First-principles data

orthorhombic scandium tantalate (Cmmm) | DFT (PBE) | direction-averaged hole mass mh (harmonic mean): 2.114 m0
LaYLu2O6 (Pm) | SCAN | direction-averaged hole mass mh (harmonic mean): 1.157 m0
monoclinic GaAl2P3 (Cc) | DFT (PBE) | direction-averaged hole mass mh (harmonic mean): 0.301 m0
Al4Se3S (P3m1) | r2SCAN+D4 | direction-averaged hole mass mh (harmonic mean): 0.490 m0
monoclinic Pb2P2S7 (C2), [001] axis strained uniaxially by -1% | mBJ | direction-averaged hole mass mh (harmonic mean): 1.169 m0
tetragonal AgKBr2 (P4/mmm) | PBE+D3(BJ) | direction-averaged hole mass mh (harmonic mean): 2.057 m0
In3GaSe3S (P3m1), at 8 GPa | DFT-LDA | direction-averaged hole mass mh (harmonic mean): 0.316 m0
rhombohedral GeSnBr2I2 (R3m), [1-100] axis strained uniaxially by -1.2% | rev-vdW-DF2 (remark: doubtful) | direction-averaged hole mass mh (harmonic mean): 1.902 m0
HfZrGe2O8 (I-4) | DFT (PBE) (remark: doubtful) | direction-averaged hole mass mh (harmonic mean): 1.415 m0
LaLuF6 (P2/m) | optB88-vdW (remark: doubtful) | direction-averaged hole mass mh (harmonic mean): 5.601 m0
trigonal LiZnAlF6 (P312) | DFT-LDA | direction-averaged hole mass mh (harmonic mean): 1.953 m0
BaCaOSe (P4/mmm), at 4.5 GPa | DFT-LDA (remark: doubtful) | direction-averaged hole mass mh (harmonic mean): 0.996 m0
alpha-LiAlO2 (R-3m), at 3 GPa | LDA (VWN) | direction-averaged hole mass mh (harmonic mean): 1.745 m0
ordered Bi2S1.5Te1.5, 2D sheet, in-plane εxx = εyy = +1.6% | GLLB-SC (remark: doubtful) | direction-averaged hole mass mh (harmonic mean): 0.305 m0
trigonal Mg2HgSeTe2 (P3m1) | DFT (PBEsol) | direction-averaged hole mass mh (harmonic mean): 0.170 m0 | GH: 12.94 GPa | E_VRH: 35.06 GPa | C11: 63.79 GPa | C12: 32.65 GPa
tetragonal ScIn2AlN4 (P-42m) | DFT (PBEsol) (remark: doubtful) | direction-averaged hole mass mh (harmonic mean): 1.512 m0
cubic GeHfO4 (F-43m) | PBE+U (remark: doubtful) | direction-averaged hole mass mh (harmonic mean): 2.909 m0
HfSn2SiO8 (Pmmm) | DFT (PBEsol) | direction-averaged hole mass mh (harmonic mean): 2.000 m0
monoclinic ordered Ga0.2Al0.8As (Cm), [001] axis strained uniaxially by -2% | mBJ | direction-averaged hole mass mh (harmonic mean): 0.300 m0
SnO, sheet, +3% uniaxial strain along a shortest lattice vector | DFT (PBEsol) | direction-averaged hole mass mh (harmonic mean): 2.744 m0 | ΔE vs. the undeformed cell: -0.482 meV atom⁻¹ | in-plane uniaxial stress (+ tensile, − compressive): -0.143 N/m
monoclinic Zn3P2O8 (C2/c), [010] axis strained uniaxially by +0.8% | DFT (PBE) (remark: doubtful) | direction-averaged hole mass mh (harmonic mean): 3.384 m0
trigonal WMo2S4Se2 (P3m1), +2.25% axial strain along [1-100] at fixed cross-section | rev-vdW-DF2 | direction-averaged hole mass mh (harmonic mean): 0.881 m0 | ΔE vs. the undeformed cell: 5.747 meV atom⁻¹ | σ (uniaxial, tension positive): 4.470 GPa
gamma-dicalcium silicate (Pnma) | DFT (PBEsol) | direction-averaged hole mass mh (harmonic mean): 3.572 m0
MgCdPb2O6 (R3) | DFT (PBE) (remark: doubtful: the gap is so narrow that the bands may be inverted) | direction-averaged hole mass mh (harmonic mean): 2.432 m0
rhombohedral Pb2ZrSnO6 (R3m), -0.8% (0001) biaxial strain | DFT-LDA | direction-averaged hole mass mh (harmonic mean): 0.804 m0 | ΔE vs. the undeformed cell: 1.752 meV atom⁻¹ | average of the two in-plane principal stresses (tension taken as positive): -2.300 GPa
tetragonal LaYAl2O6 (P4/mmm), shear strain of +1.5% between the [110] and [001] directions | r2SCAN meta-GGA | direction-averaged hole mass mh (harmonic mean): 0.861 m0 | ΔE vs. the undeformed cell: 1.201 meV atom⁻¹ | τ_shear: 2.455 GPa
monoclinic ordered Sn0.1Si0.4Ge0.5 (Cm) | LAK | direction-averaged hole mass mh (harmonic mean): 0.172 m0
AlB3N3As (Imm2) | rev-vdW-DF2 | direction-averaged hole mass mh (harmonic mean): 0.543 m0
rhombohedral ordered In0.5Sc0.5N (R3m) | DFT (PBEsol) (remark: doubtful) | direction-averaged hole mass mh (harmonic mean): 0.934 m0
monoclinic NaAgI2O6 (Pc) | PBE+rVV10L (remark: doubtful) | direction-averaged hole mass mh (harmonic mean): 4.029 m0
monoclinic ordered Ga0.5Al1.5O3 (Cm), +2% axial strain along [100] at fixed cross-section | DFT (PBE) | direction-averaged hole mass mh (harmonic mean): 4.275 m0 | ΔE vs. the undeformed cell: 2.744 meV atom⁻¹ | σ (uniaxial, tension positive): 4.734 GPa
monoclinic ordered Ge0.5Si0.5O2 (P2_1), [001] axis strained uniaxially by -0.8% | mBJ | direction-averaged hole mass mh (harmonic mean): 3.711 m0